Simulation summary

Ta [Im-3m], +4.5% biaxial strain in the (110) plane
functional: PET-OMat-S (machine-learned potential)
energy relative to the unstrained structure: 41.41 meV atom⁻¹
mean in-plane stress (negative in compression): 8.585 GPa

Al3InAs4 [P-43m], -1% uniaxial strain along [110]
functional: MACE-MPA-0+D3(BJ) (machine-learned potential)
energy relative to the unstrained structure: 0.634 meV atom⁻¹
stress along the uniaxial loading direction (positive for tension): -0.849 GPa

ordered Ge0.75Si0.25 [Cm], +2.25% [001]/[010] shear strain
functional: MACE-MPA-0 (machine-learned potential)
energy relative to the unstrained structure: 1.974 meV atom⁻¹
shear stress: 1.248 GPa

ordered NiGe0.25Si0.75 [R3], (10-10) biaxial strain, ε_∥ = +3%, ε_⊥ = 0
functional: PET-OMat-S (machine-learned potential)
energy relative to the unstrained structure: 21.02 meV atom⁻¹
mean in-plane stress (negative in compression): 8.648 GPa

SiC [I-4m2], -2% biaxial strain in the (001) plane
functional: PBE+D3(BJ)-ATM
remark: doubtful
energy relative to the unstrained structure: 7.589 meV atom⁻¹

cassiterite (SnO2), ε_[001] = -2%, uniaxial
functional: rigid-ion Morse (force field)
energy relative to the unstrained structure: 5.448 meV atom⁻¹
stress along the uniaxial loading direction (positive for tension): -7.326 GPa

pyrochlore Ti2La2O7, +3% [110] uniaxial strain, lateral dimensions fixed
functional: DFT-PBE
energy relative to the unstrained structure: 9.382 meV atom⁻¹
stress along the uniaxial loading direction (positive for tension): 7.704 GPa

ordered AlAs0.5Sb0.5 [R3m], -1% (11-20) biaxial strain
functional: DFT-PBE
energy relative to the unstrained structure: 2.170 meV atom⁻¹
mean in-plane stress (negative in compression): -1.248 GPa